First-principles data

iridium cobalt germanide (Ir₂CoGe) [I4/mcm, tetragonal] | r²SCAN | net spin moment 0.00 μ_B/atom
Mn-Pd-Bi compound MnPd₂Bi [Fm3̄m, cubic] | r2SCAN+rVV10 | net spin moment 1.13 μ_B/atom
KTh2Se6 [Immm] | r²SCAN | net spin moment 0.00 μ_B/atom
rubidium thallium chloride (RbTlCl₂) [Fd3̄m, cubic] | r²SCAN | net spin moment 0.00 μ_B/atom
B1 LuS | r²SCAN | net spin moment 0.00 μ_B/atom
LiBr·H₂O [Cmcm, orthorhombic] | r2SCAN+rVV10 | net spin moment 0.00 μ_B/atom
molybdenum germanide (MoGe₂) [Pnma, orthorhombic] | r2SCAN+rVV10 | net spin moment 0.00 μ_B/atom
H6 N2 O3 S4 [P1, triclinic] | r2SCAN+D4 | net spin moment 0.00 μ_B/atom
Se6BrCl2 [Cm] | r2SCAN+rVV10 | net spin moment 0.00 μ_B/atom
Gd-Pt compound GdPt₃ [Pm3̄m, cubic] | r²SCAN | net spin moment 0.00 μ_B/atom
Sm7Tl6Si2 [Cmmm] | r²SCAN (remark: 4f moments left out) | net spin moment 0.00 μ_B/atom
rubidium tantalum arsenide (RbTaAs₂) [R3̄m, rhombohedral] | r²SCAN | net spin moment 0.00 μ_B/atom
ordered InBr₀.₅Cl₀.₅ [Amm2, orthorhombic] | r2SCAN+rVV10 | net spin moment 0.00 μ_B/atom
LuCoO₃ perovskite | r2SCAN+U | net spin moment 0.00 μ_B/atom
lanthanum samarium oxide (La₃SmO₆) [P3m1, trigonal] | r²SCAN (remark: 4f moments left out) | net spin moment 0.00 μ_B/atom
potassium chromium telluride (KCrTe₂) [P3̄m1, trigonal] | r²SCAN | net spin moment 0.00 μ_B/atom